DFT results

Compound & System & Functional & Remark & Enthalpy relative to the separated reactants at 298 K [kJ/mol] \\
\hline
pre-reactive complex for the protonolysis reaction Al(CH$_{3}$)(OH)Cl + H$_{2}$O → Al(OH)$_{2}$Cl + CH$_{4}$ in the gas phase & singlet state & ωB97M-V//ωB97X-D3(BJ) & not checked against measurements & -87.7 \\
product-side complex on the gas-phase ligand-exchange pathway from WCl$_{5}$ + Al(C$_{2}$H$_{5}$)$_{3}$ to W(C$_{2}$H$_{5}$)Cl$_{4}$ + Al(C$_{2}$H$_{5}$)$_{2}$Cl & in the doublet electronic state & r2SCAN-D4//ωB97X-D3(BJ) & not checked against measurements; strong spin-orbit coupling is left out & -163.3 \\
product-side complex on the gas-phase ligand-exchange pathway from WH$_{3}$(O)Cl + AlH$_{3}$ to WH$_{4}$(O) + AlH$_{2}$Cl & singlet state & PW6B95-D3(BJ)//ωB97X-D3(BJ) & not checked against measurements & -158.0 \\
pre-reaction complex of the gas-phase ligand exchange WO(CH$_{3}$)$_{3}$Cl + Al(CH$_{3}$)$_{3}$ → WO(CH$_{3}$)$_{4}$ + Al(CH$_{3}$)$_{2}$Cl & singlet state & ωB97M-V//ωB97X-D3(BJ) & not checked against measurements & -55.6 \\
pre-reactive complex for the protonolysis reaction TaBr$_{5}$ + CH$_{3}$SH → Ta(CH$_{3}$S)Br$_{4}$ + HBr in the gas phase & singlet state & PW6B95-D3(BJ)//ωB97X-D3(BJ) & not checked against measurements & -76.5 \\
the reactant complex of the gas-phase abstraction Mo(N(CH3)2)4 + CH3 → Mo(CH3NCH2)(N(CH3)2)3 + CH4 & doublet & PW6B95-D3(BJ)//ωB97X-D3(BJ) & not checked against measurements & -111.7 \\
the reactant complex of the gas-phase ligand exchange WOF4 + Al(C2H5)3 → WO(C2H5)F3 + Al(C2H5)2F & singlet & ωB97M-V//ωB97X-D3(BJ) & not checked against measurements & -41.6 \\
reactant complex of the gas-phase protolysis Nb(N(CH3)2)5 + CH3CH(CH3)OH → Nb(CH3CH(CH3)O)(N(CH3)2)4 + HN(CH3)2 & singlet state & ωB97M-V//ωB97X-D3(BJ) & not checked against measurements & -30.8 \\